Computed values

Cu<sub>3</sub>InTiSe<sub>4</sub> in No. 11 by r²SCAN => mean electron mass 1.20 m_e
AuF<sub>2</sub> in No. 140 by r²SCAN => mean electron mass 1.60 m_e
C<sub>15</sub>H<sub>13</sub>Cl<sub>2</sub>N<sub>5</sub>Zn in No. 15 by r2SCAN+rVV10 => mean electron mass 7.30 m_e
ZnIn<sub>2</sub>Se<sub>4</sub> in No. 82 by r2SCAN+rVV10 => mean electron mass 0.15 m_e
Dy2SnS5 in Pbam by r²SCAN => mean electron mass 0.27 m_e
NaTlCaCl<sub>6</sub> in No. 163 by r2SCAN+rVV10 => mean electron mass 1.50 m_e
Cs2AgPdBr5 in P4/mmm by r2SCAN+rVV10 => mean electron mass 0.35 m_e
GdCuO<sub>3</sub> in No. 62 by r²SCAN => mean electron mass 1.50 m_e
Cs<sub>3</sub>Sn<sub>2</sub>Br<sub>4</sub>Cl<sub>3</sub> in No. 71 by r2SCAN+rVV10 => mean electron mass 0.20 m_e
Ba<sub>3</sub>MgNp<sub>2</sub>O<sub>9</sub> in No. 164 by r²SCAN => mean electron mass 5.20 m_e
K<sub>4</sub>(H<sub>3</sub>AsO<sub>4</sub>)(HSO<sub>4</sub>)<sub>2</sub>(SO<sub>4</sub>) in No. 2 by r²SCAN => mean electron mass 1.10 m_e
BePtF<sub>6</sub> in No. 148 by r²SCAN => mean electron mass 5.90 m_e